Simulation summary

compound	case	method	remark	initial-state ΔBE(Ga 1s) vs. the Ga mean in the defect-free film [eV]	ΔE_B(Ga 1s, initial state) with respect to the same site in the defect-free cell [eV]
InGaZnO4 (amorphous)	Ga atom (bonded to 4 O; to 5 O without the defect; 2.26 Å from the defect) at an O vacancy holding one H (charge +1; as H on metal; the missing O was bonded to 2 Ga and 2 Zn; nearest metals Zn at 1.7 Å, Ga at 1.7 Å, Ga at 2.3 Å, Zn at 2.6 Å and Zn at 3.6 Å)	DFT (r2SCAN)	not checked against measurements; a learned potential made the glass; without the cell's charged background, about 0.2 eV higher per unit of positive charge; with the core hole its sign may differ	-0.04	-0.17
Ga2O3 (amorphous)	Ga atom (neighbours O at 1.82, 1.89, 1.95, 2.04 and 2.04 Å; nearest metal Ga at 3.11 Å; 2.0 Å from the defect) at an O vacancy (charge +2; the missing O was bonded to 3 Ga; nearest metals Ga at 1.7 Å, Ga at 2.0 Å, Ga at 2.0 Å, Ga at 3.0 Å and Ga at 3.5 Å)	DFT (r2SCAN)	not checked against measurements; a learned potential made the glass; includes a lasting rearrangement of the glass; without the cell's charged background, about 0.2 eV higher per unit of positive charge; with the core hole its sign may differ	0.23	0.32